Computed values

| Crystal | Symmetry | Case | Functional | Remark | Result |
|---|---|---|---|---|---|
| RhAl | Pm-3m | tantalum diffusion by exchange with a vacancy, substitutional on the Rh site, paired with V_Rh | PBEsol on r2SCAN geometries | not checked against measurements | vacancy–solute binding energy, positive for attraction 0.15 eV |
| Si2N2O | Cmc2_1 | N_O-O_N, charge +1, spin 1/2, about C1 symmetry, nucleus: Si with 3 N at 1.66 to 1.70 Å and 1 O at 1.78 Å, 1.66 Å from the atom with the most spin | PBEsol on HSE06 geometries | the isotropic part lacks core polarization | isotropic hyperfine constant a(²⁹Si) 29.0 MHz; axial component b of the ²⁹Si hyperfine tensor (A∥ = a + 2b) -1.49 MHz |
| Nb cluster (n = 6) deposited on α-cristobalite SiO2(101) with 4.9 Q³ (single) silanols per nm² | - | most stable structure located, not reacted with the substrate | rev-vdW-DF2 | the same calculation in r2SCAN+rVV10 missed its lab check; rests on an intact structure that is metastable against reacting with the surface | per-atom dissociation energy of the supported cluster into isolated adatoms 3.76 eV; E_f/atom, referenced to the bulk metal 2.55 eV; binding energy relative to separate adsorbed clusters of 4 and 2 atoms (positive if bound) 5.40 eV; binding energy relative to separate adsorbed clusters of 3 and 3 atoms (positive if bound) 5.43 eV |
| the gas-phase ligand exchange TiCpCl3 + AlCl3 → TiCl4 + AlCpCl2 | - | - | transition-state theory with Eckart tunneling on PBE0-D3(BJ)//ωB97X-D3(BJ) | not checked against measurements | log10 of the high-pressure-limit rate constant (cm³ molecule⁻¹ s⁻¹) at 100 °C -27.0; log10 of the high-pressure-limit rate constant (cm³ molecule⁻¹ s⁻¹) at 200 °C -24.7; log10 of the high-pressure-limit rate constant (cm³ molecule⁻¹ s⁻¹) at 300 °C -23.2; log10 of the high-pressure-limit rate constant (cm³ molecule⁻¹ s⁻¹) at 400 °C -22.1 |
| Ru(0001) with no preadsorbed species | - | band of the symmetric N-C stretch of CH3 bonded to N (one mode per cell) at the reacting site before the step NMe2* → NMe* + CH3* (earlier: NMe2 is adsorbed alone), cell area 1.0 nm² | rev-vdW-DF2 | not checked against measurements | IR intensity per cell from the dynamic dipole normal to the surface 5.1 km/mol |
| W2C | P-31m | point defect Sb_i | RPBE on r2SCAN geometries | not checked against measurements; a lower, disordered structure isn't counted | E_sol(Sb) vs. bulk Sb 8.40 eV |
| Co | P6_3/mmc | (0001) cleavage with He occupying interstitial sites on the fracture plane, 1 He per 4 primitive in-plane unit cells (planar density 4.78 × 10¹⁴ cm⁻²), electrically neutral cell, fracture plane between layers initially 1.98 Å apart | GGA-PBEsol | not checked against measurements | W_sep(with He) − W_sep(pure) per He atom for rigid cleavage -2.09 eV; critical cleavage stress σ_c for rigid separation 24.4 GPa; relative change in cohesive strength (peak traction) vs. the pure crystal -32.8 % |
| chlorine interstitial in the subsurface region of W(100) | - | 1.2 Cl atoms/nm², lowest-energy site 2.15–4.3 Å below the surface | rev-vdW-DF2 | this method missed its lab check on pure metals | Cl absorption energy relative to gas-phase HCl − ½ H2 (negative = exothermic) 8.08 eV; ΔE vs. Cl(ads) 10.44 eV |